Computed values

crystal	symmetry	system	method	remark	result
TaW6	-	film with its surfaces parallel to the (10-10) planes, ~10 Å thick ({541} of the parent cubic lattice)	EV93	-	density of states within about 0.2 eV of the Fermi energy 0.661 states/eV per atom
BaFeMnP2	I-4m2, No. 119	-	LDA	doubtful	density of states within about 0.2 eV of the Fermi energy 0.698 states/eV per atom; spin polarisation of the electronic states near the Fermi level 2.93 %; largest atomic spin magnetic moment 2.617 Bohr magnetons
(100)-oriented InMgNi surface	Pnma, No. 62	d_slab = 8.5 Å	HSE06	-	density of states within about 0.2 eV of the Fermi energy 0.532 states/eV per atom
(101)-oriented dimanganese boride surface	I4/mcm, No. 140	d_slab = 4.7 Å	r2SCAN	doubtful	density of states within about 0.2 eV of the Fermi energy 0.445 states/eV per atom; spin polarisation of the electronic states near the Fermi level 1.54 %; largest atomic spin magnetic moment 3.514 Bohr magnetons
(100)-oriented Ir4Ni surface	I4/m, No. 87	d_slab = 8.9 Å	HSE06	-	density of states within about 0.2 eV of the Fermi energy 0.849 states/eV per atom
(110)-oriented Mg2NbPd3 surface	P4/mmm, No. 123	d_slab = 8.2 Å	r2SCAN	-	density of states within about 0.2 eV of the Fermi energy 0.544 states/eV per atom
(101)-oriented Co3Fe5Pd2 surface	P4/mmm, No. 123	d_slab = 10.8 Å	PBEsol	-	density of states within about 0.2 eV of the Fermi energy 0.747 states/eV per atom; spin polarisation of the electronic states near the Fermi level -55.49 %; largest atomic spin magnetic moment 3.065 Bohr magnetons
2H-niobium ditelluride	-	2D slab, 1L	BEEF-vdW	-	density of states within about 0.2 eV of the Fermi energy 1.069 states/eV per atom
Ba2Sr2Zn	I4/mmm, No. 139	-	r2SCAN	-	density of states within about 0.2 eV of the Fermi energy 1.160 states/eV per atom
La5NS4	I4/mmm, No. 139	-	HSE06	-	density of states within about 0.2 eV of the Fermi energy 0.357 states/eV per atom
(001)-oriented Ge6TaTi2 surface	C222, No. 21	d_slab = 13.5 Å	HSE06	-	density of states within about 0.2 eV of the Fermi energy 0.470 states/eV per atom
BCrW	Immm, No. 71	-	HISS	-	density of states within about 0.2 eV of the Fermi energy 0.369 states/eV per atom